Computed values

We ran HISS on V_O defect in the interface region of a-HfO2 on a-In2O3 (distance to interface 2 = 5.3 Å, in a-In2O3, In coordination number 4) (remark: one site in one model; shallow levels aren't counted; the defect moves or rebonds away from this site; a lower structure may be missing) and found that its stable charge across the gap of amorphous In2O3 is 2 e.